formula & symmetry & system & method & remark & result \\
\hline
cyclo[C(CH3)CH2CH2CH2CH] adsorbed on Si-terminated PtSi(011) (axes b < a < c) & - & - & detailed balance with unit sticking on r²SCAN+rVV10//rev-vdW-DF2 & the same calculation in rev-vdW-DF2 missed its lab check on binding energies & base-10 logarithm of the desorption rate constant in s⁻¹ at 200 °C -3.2; base-10 logarithm of the desorption rate constant in s⁻¹ at 300 °C 0.5; base-10 logarithm of the desorption rate constant in s⁻¹ at 400 °C 3.1 \\
amorphous indium-gallium oxide (1:2 In:Ga) & - & Ga atom (neighbours O at 1.82, 1.83 and 1.88 Å; nearest metal Ga at 3.03 Å; 1.87 Å from the defect) with the most spin in its sphere at an O vacancy (charge +1; the missing O was bonded to 2 In and 1 Ga; nearest metals Ga at 1.9 Å, In at 2.1 Å, In at 2.4 Å, Ga at 3.0 Å and Ga at 3.4 Å) & HSE06 on r²SCAN geometries & not checked against measurements; a learned potential made the glass; this method's Ga and In couplings were 30 to 70% too small in two measured radicals; the isotropic part lacks core polarization; this form is never the stable one in HSE06 & a$_{iso}$ for ⁶⁹Ga 941 MHz; smallest-magnitude principal value of the ⁶⁹Ga hyperfine tensor 890 MHz; intermediate-magnitude principal component of the gallium-69 hyperfine interaction 895 MHz; principal ⁶⁹Ga HFCC (largest in magnitude) 1040 MHz \\
Ta(CO)$_3$ on N-terminated ε-TaN(10$\bar{1}$1) & - & - & optB88-vdW//rev-vdW-DF2 & the same calculation in rev-vdW-DF2 missed its lab check & formation energy ΔE$_f$ with respect to solid tantalum and gaseous CH$_4$, H$_2$O and H$_2$ 1.84 eV \\
TiN(001)/m-HfO$_2$(010)/TiN(001) (+3.7 O/nm²) & - & Hf atom (bonded to 6 O at 1.98 to 2.29 Å; bonded to the added O; 3.0 Å into the monoclinic HfO2(010) from the electrode's outer plane) at interstitial O (2.0 Å into the monoclinic HfO2(010) from the electrode's outer plane) in a stack & PBEsol ΔSCF on r²SCAN geometries & atoms' shifts narrowly missed their lab check; one small model of the interface; includes a wider rearrangement of the stack; the frozen core made Hf's shifts 21% too large in test molecules & Hf 4f chemical shift relative to the same atom in the absence of the defect -0.50 eV; ΔE$_B$^initial(Hf 4f) vs. the same atom without the defect -0.49 eV; final-state relaxation contribution to the Hf 4f BE shift vs. the same atom with no defect -0.01 eV \\
β-phase ZrF$_4$(100) & - & top Zr atom (originally bonded to 6 F) carrying 3 NH2 (the surface has 3 F fewer), 1.54 nm² cell & r²SCAN+rVV10 & a state may be metastable & Bader net atomic charge (NAC) of Zr 2.69 e; total Bader charge on the ligands -1.64 e; Δz of the Zr atom (positive outward) 0.02 Å; shortest Zr–surface bond length 2.09 Å; number of surface bonds retained by the Zr atom 3 \\
a-MoO$_3$ with 4.1 OH/nm² (Mo native oxide model) & - & tetrakis(dimethylamido)molybdenum adsorbed, 1.46 nm² cell, gas at 10 Pa & transition-state theory on r²SCAN+rVV10 & not checked against measurements; one patch of a glass that a learned potential made & log10 of the equilibrium fractional coverage of the molecular (non-dissociated) precursor state at 250 °C, ignoring its reactions 0.0 \\
pristine Co(0001) & - & MoO2Cl2 adsorbed on a full inhibitor layer of acetylacetone (enol) (bound by Hacac → C5H7O2* + ½ H2; 2.7 per nm²), 1.47 nm² cell & transition-state theory on optB88-vdW//r²SCAN+rVV10 & not checked against measurements; the adsorbed precursor is ionized, so this holds only at about one per cell; with estimated vibrations & Arrhenius E$_{des}$ for intact molecular desorption at 400 °C 0.47 eV; log10 k$_{des}$ (k$_{des}$ in s⁻¹) for desorption of the intact molecule at 250 °C 11.9; log10 k$_{des}$ (k$_{des}$ in s⁻¹) for desorption of the intact molecule at 400 °C 12.9 \\
pristine Cu(111) & - & reaction MeSO3H → CH3O3S* + H* (by C-H scission; MeSO3H = methanesulfonic acid), 0.88 nm² cell, gas at 10 Pa & transition-state theory on optB88-vdW//r²SCAN+rVV10 & r2SCAN+rVV10 missed its lab check on sticking probabilities; assumes that the H is carried off; with estimated vibrations & common logarithm of the net per-site reaction rate in s⁻¹ at 150 °C, competition from other reactions ignored -10.7; common logarithm of the net per-site reaction rate in s⁻¹ at 250 °C, competition from other reactions ignored -8.7; common logarithm of the net per-site reaction rate in s⁻¹ at 350 °C, competition from other reactions ignored -7.2; common logarithm of the net per-site reaction rate in s⁻¹ at 450 °C, competition from other reactions ignored -6.1 \\
native-oxide model for ruthenium consisting of a disordered RuO$_2$ layer on Ru(0001) with 3.8 OH per square nanometre & - & inhibitor layer of acetic acid (bound by AcOH + OH* → C2H3O2* + H2O), 1.57 nm² cell & optB88-vdW//r²SCAN+rVV10 & r2SCAN+rVV10 missed its lab check on layers' densities and losses; its electronic state is in doubt; one patch of a glass that a learned potential made; sensitive to the site & mean reaction energy of the molecules added between 0 and 0.6 per nm² -1.07 eV; mean reaction energy of the molecules added between 0.6 and 1.3 per nm² -0.52 eV; mean reaction energy of the molecules added between 1.3 and 1.9 per nm² -0.32 eV; mean reaction energy of the molecules added between 1.9 and 2.5 per nm² -0.48 eV; mean reaction energy of the molecules added between 2.5 and 3.2 per nm² -0.25 eV; mean reaction energy of the molecules added between 3.2 and 3.8 per nm² -0.19 eV \\
titanium disilicide & Fddd, No. 70 & migration of the C interstitial, with a the shortest axis and c the longest, in the fastest direction, along [100] & PBEsol + harmonic transition-state theory on rescaled r²SCAN geometries and vibrations & not checked against measurements; the barrier for three-dimensional diffusion is at rougher settings & log10 of the diffusion coefficient in m²/s at 100 °C -20.7; log10 of the diffusion coefficient in m²/s at 400 °C -14.4; log10 of the diffusion coefficient in m²/s at 800 °C -11.5; diffusion E$_a$ (local Arrhenius slope, 400 °C) 1.05 eV; log10 D$_0$ (D$_0$ in m²/s, T = 400 °C) -6.6 \\
amorphous indium-zinc oxide (2:1 In:Zn) & - & Zn atom (bonded to 4 O; 3.75 Å from the defect) at an O vacancy holding one H (charge +1; as H on metal; the missing O was bonded to 3 In and 1 Zn; nearest metals Zn at 2.2 Å, In at 2.2 Å, In at 2.3 Å, In at 2.3 Å and Zn at 3.4 Å) & HSE06 on r²SCAN geometries & such values missed their lab check; a learned potential made the glass & nuclear quadrupole coupling constant C_Q of ⁶⁷Zn 16.1 MHz \\
N(CH$_3$)$_2$ adsorbed on Si-terminated tetragonal MoSi$_2$(112) & - & 1.24 nm² cell & rev-vdW-DF2 & - & work function at an adsorbate density of 3.2 nm⁻² 3.81 eV; average net Bader charge on each adsorbate at 3.2 nm^-2 -0.74 e; work function at an adsorbate density of 4.0 nm⁻² 3.76 eV; average net Bader charge on each adsorbate at 4.0 nm^-2 -0.75 e; work function at an adsorbate density of 4.8 nm⁻² 3.73 eV; average net Bader charge on each adsorbate at 4.8 nm^-2 -0.74 e \\